Simulation summary

tetragonal AgCuCdSnSe4 (#82) was studied in PET-OMat-S (machine-learned potential), where its formation energy equals -0.35 eV per atom. tetragonal Cd5SSe3Te (#107) was studied in rVV10 (remark: doubtful: it includes the strain energy of another functional's geometry), where its formation energy equals -0.42 eV per atom. Within MACE-MPA-0 (machine-learned potential), cubic Ni4Sn5Ge3 (#215) is found to have a formation energy of -0.14 eV per atom. Within DFT-LDA, NaGaGeSe4 (I-4) is found to have a formation energy of -0.55 eV per atom. Within r²SCAN+SOC, orthorhombic Hf2AlSi2 (#71) is found to have a formation energy of -0.67 eV per atom. Within HSE06 hybrid DFT, Ag2Ga2SSe3 (C2) is found to have a formation energy of -0.59 eV per atom. Within HSE06 hybrid DFT, trigonal Mg3Sn3S4Se2 (#156) (remark: doubtful: it includes the strain energy of another functional's geometry) is found to have a formation energy of -0.87 eV per atom. cubic PtSTe (#216) was studied in PET-OMat-S (machine-learned potential), where its formation energy equals -0.37 eV per atom.